Compound; System; Functional; Remark; Result
oxygen vacancy in low-density amorphous InGaZnO4 (5.24 g/cm³); model 1 (168 atoms/cell); HSE06 (relaxed in HSE06) + transition-state theory with r²SCAN prefactors; "a learned potential made the glass; not checked against measurements; corrected for the glass's own relaxation"; "trap-limited defect diffusivity at 100 °C as log10(D in cm²/s), E_F at the CBM, trapping in charge state 0 -25.2; trap-limited defect diffusivity at 200 °C as log10(D in cm²/s), E_F at the CBM, trapping in charge state 0 -20.1; trap-limited defect diffusivity at 300 °C as log10(D in cm²/s), E_F at the CBM, trapping in charge state 0 -16.8; trap-limited defect diffusivity at 400 °C as log10(D in cm²/s), E_F at the CBM, trapping in charge state 0 -14.5"
gaseous MoCl4(OH)⁻; triplet, anion of: tetrachloro(hydroxo)molybdenum; r²SCAN-D4//ωB97X-D3(BJ); the singlet is spin-contaminated, so the true gap is probably about twice this; S–T gap E_singlet − E_triplet (without ZPVE) 0.40 eV
5-cation-layer free-standing (111) slab of cubic P-43m ZrO2; after adsorption of 1 HF per 45 Å² on each of the two surfaces; LDA on r²SCAN+rVV10 geometries; "not checked against measurements; the film left that phase as it relaxed, and what it became depends on the search; sensitive to the arrangement of H"; absolute difference in E_vac between the top and bottom surfaces 0.01 eV
SiH2Cl2 on an a-Al2O3 surface with an OH density of 7.2 nm⁻²; molecularly adsorbed at 0.90 per nm²; HSE06-D3//r²SCAN+rVV10; "not checked against measurements; one small patch, and a learned potential made the glass; the surface is metastable, as it has a lower form; a bond of the surface opens"; energy of adsorption, negative when adsorption is favorable -1.24 eV
Zn-Sn co-doped wurtzite AlN with 12.5% Zn and 12.5% Sn on the cation sites; zero pressure, one Al36Zn6Sn6N48 SQS; r²SCAN+rVV10; -; "average Born effective charge of Al perpendicular to the c axis 2.58 e; mean Z*_zz of Al (z ∥ c) 2.71 e; average Born effective charge of Sn perpendicular to the c axis 3.22 e; mean Z*_zz of Sn (z ∥ c) 3.49 e; average Born effective charge of Zn perpendicular to the c axis 1.82 e; mean Z*_zz of Zn (z ∥ c) 1.97 e"
a-InGaZnO (In:Ga:Zn = 1:2:1); "H atom (neighbours Ga at 1.64 Å (which has 3 O), Zn at 1.86 Å (4 O); nearest O at 2.81 and 2.87 Å) at an O vacancy holding one H (charge +1; as H on metal; the missing O was bonded to 1 In, 1 Ga and 1 Zn; nearest metals Ga at 1.7 Å, Zn at 1.9 Å, In at 2.9 Å, Zn at 3.5 Å and Ga at 3.5 Å)"; HSE06 on r²SCAN geometries; "such values missed their lab check, which had only other elements; a learned potential made the glass; includes a lasting rearrangement of the glass"; "quadrupolar coupling C_Q(²H) 0.085 MHz; η_Q 0.04"
amorphous SiO_x (x = 1.5) in a supercell of composition Si44O66; reaction Si-O + H2O → Si-OH + H-O of one molecule with one Si-O bond, single 1.65 Å Si-O bond singled out for a low TS, attacked Si center bearing 3 O and 1 Si, outgoing O attached to 2 Si with its other bond 121° from the one that breaks; rev-vdW-DF2 on r²SCAN+rVV10 geometries; "the same calculation in r2SCAN+rVV10 missed its lab check on reaction energies; the glass is a bond-switching model"; energy change on reaction, starting from the free gas and the gas-free glass (negative when favoured) -0.06 eV
amorphous Ga2O3; O atom (bonded to 3 Ga at 1.82 to 1.90 Å), quenched, defect-free, sample ID 2; r2SCAN meta-GGA; "such values missed their lab check; a learned potential made the glass"; "¹⁷O quadrupole coupling C_Q (eQV_zz/h) 5.22 MHz; η_Q 0.25"